Compound, Symmetry, System, Method, Remark, Result
ZnSiO₃, Ibam, -, HSE06, doubtful: a label or description may not fit the structure that was computed, computed widest gap near the Fermi level 5.376 eV; computed gap between filled and empty levels 5.376 eV
InSiTe₃, P-31m, "Gd_In defect, 1 in 6", HSE06+D3(BJ), -, computed widest gap near the Fermi level 0.877 eV; computed gap between filled and empty levels 0.877 eV; net spin moment of the cell 7 μB; largest spin moment on one atom 7.072 μB
Al₃Ga₅Sb₈, Cmm2, "Si_Sb defect (next to 3 Al and 1 Ga), 1 in 16", SevenNet-0 (machine-learned potential), -, substitution energy 0.72 eV
NiSi, Pmmn, "Co_Si defect, 12.5% Co", OFR2, -, density of states within about 0.4 eV of the Fermi level 0.367 states/eV per atom; spin polarisation near the Fermi level -5.77 %; net spin moment of the cell 1.501 μB; largest spin moment on one atom 1.079 μB
GaPt₃La₂Si₄, C222, -, HSE06, -, density of states within about 0.4 eV of the Fermi level 0.261 states/eV per atom
Bi₂RuNaO₆, R3, "neutral Naᵢ defect, 30-atom cell, from the pure elements", optB88-vdW, doubtful: it includes the strain energy of another functional's geometry, formation energy -0.33 eV
Ni₈Ge₃Si, Imm2, -, r²SCAN, -, lattice constant a 3.950 Å; lattice constant b 10.03 Å; lattice constant c 6.845 Å
Mo₂WTaN₄, P-3m1, "neutral Hᵢ defect, 32-atom cell", HSE06, -, density of states within about 0.4 eV of the Fermi level 0.288 states/eV per atom
RhNbTaTi, F-43m, "Mo_Ta defect, 1 in 8", PET-OMAD-S (machine-learned potential), -, substitution energy 0.30 eV
Tl₆Ni, P4/mmm, -, PBEsol, -, volume 25.5 Å³ per atom
In₂Cu₃PdZr₂, P-4m2, "Sn_In defect, 1 in 8", HSE06, -, substitution energy 0.02 eV
AlZn₈Pt₆, R-3, -, PBEsol, -, lowest optical phonon at the zone centre (negative if imaginary) 36.16 cm⁻¹
ZrBaP₂, R-3m, "neutral Liᵢ defect, 28-atom cell, from the pure elements", PBEsol, -, formation energy -0.16 eV
Mg5Ni3O8, R-3m, "neutral Mg vacancy (site 2 of 3), 32-atom cell, from the pure elements", r²SCAN, doubtful: two programs disagree under PBEsol, formation energy 7.54 eV
tetragonal rutile SnO₂, -, "Co_Sn defect, 1 in 8", r²SCAN, -, lattice constant a 4.711 Å; lattice constant c 3.171 Å; mean distance from the doped site to its 6 nearest neighbours 1.926 Å; change in volume per atom -3.411 %
Al₃Fe₂Si, Fd-3m, -, PBEsol+DMFT, -, largest lasting moment of a d shell in the paramagnet 0.245 μB; largest instantaneous moment of a d shell 1.643 μB